Crystal, Space group, Functional, Remark, Result, lab value
AgInGeS4, "I-4, no. 82", HSE06, -, calculated band gap 2.77 eV, -
Ta3SiC, "Cmcm, no. 63", "r²SCAN, for the best-conducting or the mean polarisation", above a zero of ε1 at 1.30 eV that is too damped to count, energy of the lowest plasmon for the best-conducting or the mean polarisation 21.51 eV, -
AgSn4, Ccce, r²SCAN, -, energy of formation 0.15 eV per atom, -
HoPdZn, "P-62m, no. 189", r²SCAN, -, energy of formation -0.79 eV per atom, -
ScTl, "P4/mmm, no. 123", G0W0@r²SCAN, -, lifetime of electrons at 2 eV by G0W0 3.9 fs; inelastic mean free path of electrons at 2 eV by G0W0 1.2 nm; inelastic mean free path of electrons at 5 eV by G0W0 0.6 nm; lifetime of holes at 2 eV by G0W0 4.3 fs; inelastic mean free path of holes at 2 eV by G0W0 2.6 nm, -
Sc5MgIn2, "Amm2, no. 38", r²SCAN, -, volume 22.9 Å³ per atom, -
HfOS, "P2_13, no. 198", r²SCAN, -, static permittivity 15.3, -
ordered TiGe0.125Si0.875, "P-1, no. 2", r²SCAN, -, shear modulus 102 GPa; Young's modulus 250 GPa, -
tetragonal DyNbO4, -, r²SCAN, -, energy of formation -3.48 eV per atom, -
cubic KTaO3, -, "r²SCANh, of the electrons alone, at long wavelengths", -, birefringence 0.000; refractive index 2.152, "refractive index 2.24 (cubic, single crystal, at 623 nm)"
HgGa4As4Se, "R3m, no. 160", perturbation theory (r²SCAN), -, "electronic permittivity, as AMSET was given it 11.8", -
Fe6Al2C, P4/mmm, r²SCAN, -, volume 11.5 Å³ per atom, -